crystal, functional, remark, interfacial dipole [eV]
Pm-3m SrTiO3(100) on I4/mmm Ba2ZrO4(001), r2SCAN+rVV10, -, 2.99
Bi₂O₂Te(112) on a Bi₂O₃(010) substrate, r2SCAN+rVV10, -, 0.67
BiTeCl/InSe van der Waals heterostructure, r2SCAN+rVV10, -, -0.001
cubic C(100) on a LaOF(001) substrate, r2SCAN+rVV10, -, 0.70
Bi2Te3 on ZrNI, r2SCAN+rVV10, -, 0.08
GeBi2Te4 on Bi2Te2Se, r2SCAN+rVV10, -, -0.024
Pm-3m YAg(110) on Fd-3m C(110), r2SCAN+rVV10, -, -2.13
Mo₂N(001) on a Sb₂TeSe₂(0001) substrate, r2SCAN+rVV10, -, -0.91
BiOI/HfNI van der Waals heterostructure, r2SCAN+rVV10, "unreliable, as it has next to no gap", 0.034
HfSi₂(010) on a KCuO₂(010) substrate, r2SCAN+rVV10, -, 2.21
Sc₄C₃(100) on a Bi₁₂GeO₂₀(100) substrate, r2SCAN+rVV10, -, 0.34
Pd₃Sn(100) on a GaSb(100) substrate, r2SCAN+rVV10, -, 0.41
InP(100) on a BaTe₃(001) substrate, r2SCAN+rVV10, -, -0.40
PdS₂/InSe van der Waals heterostructure, r2SCAN+rVV10, -, 0.014
P63/mmc Sm(0001) on I-42d SiO2(100), r2SCAN+rVV10, -, -0.81
Sb(0001) on a Sc₄C₃(110) substrate, r2SCAN+rVV10, -, 0.85
WSi₂N₄/Bi₂Se₃ van der Waals heterostructure, r2SCAN+rVV10, "unreliable, as it has next to no gap", -0.152
ZrSi₂(010) on a MgSiN₂(010) substrate, r2SCAN+rVV10, -, 1.18
F-43m InSb(111)A on Fm-3m HfO2(111), r2SCAN+rVV10, -, 0.70
SrZrN₂(101̄4) on a rhombohedral InSe(0001) substrate, r2SCAN+rVV10, -, -0.97
P63/mmc AuSn(10-11) on P3m1 CuScS2(11-20), r2SCAN+rVV10, -, -0.12
TaN(112̄0) (P6̄2m) on a PtO₂(110) substrate, r2SCAN+rVV10, -, -2.04
Ba₂ZnSb₂(010) on a Sc₂O₃(100) substrate, r2SCAN+rVV10, -, 0.90
CoSi(110) on a cubic C(110) substrate, r2SCAN+rVV10, -, -0.40